V9Hg2B16 in R-3m by r2SCAN => net magnetic moment μ 0.00 μ_B/atom
Ti2PbB2 in P-6m2 by PBEsol => net magnetic moment μ 0.00 μ_B/atom
NaSr4AuS4 in Cmcm by r2SCAN => net magnetic moment μ 0.00 μ_B/atom
Ta3VP4 in Pmm2 by PBEsol => net magnetic moment μ 0.00 μ_B/atom
Li8ThTe6 in R-3 by r²SCAN+rVV10 => net magnetic moment μ 0.00 μ_B/atom
YCu3I6 in Pmn21 by r²SCAN+rVV10 => net magnetic moment μ 0.00 μ_B/atom
KBa3Ir2Ta2O12 in Pn-3m by PBEsol => net magnetic moment μ 0.00 μ_B/atom
LaRh3O6 in C2/m by r2SCAN => net magnetic moment μ 0.00 μ_B/atom
YRhO3 in Pnma by r²SCAN+rVV10 => net magnetic moment μ 0.00 μ_B/atom
HgSb2O6 in P-31m by r²SCAN+D4 => net magnetic moment μ 0.00 μ_B/atom
BaSnAs2 in I4/mcm by r²SCANh => net magnetic moment μ 0.00 μ_B/atom
BaHfAlP3 in Cmcm by r²SCANh => net magnetic moment μ 0.00 μ_B/atom
CaY4AgAlBi in Fmmm by PBEsol => net magnetic moment μ 0.00 μ_B/atom
rock-salt calcium monotelluride by r²SCAN+rVV10 => net magnetic moment μ 0.00 μ_B/atom
CuAu in Pmma by r2SCAN => net magnetic moment μ 0.00 μ_B/atom
Ti3BO in Cmcm by r2SCAN => net magnetic moment μ 0.00 μ_B/atom